Task: estimate the LDA result for Pt4Te3SSe4 (Cm) (remark: doubtful: it includes the strain energy of another functional's geometry).
Answer: energy of formation -0.33 eV/atom

Task: estimate the r²SCAN result for Ta2NbW5 (P-4m2).
Answer: lattice constant a 4.534 Å, lattice constant c 6.426 Å, density 17.27 g/cm³ and mean distance to the nearest neighbour 2.774 Å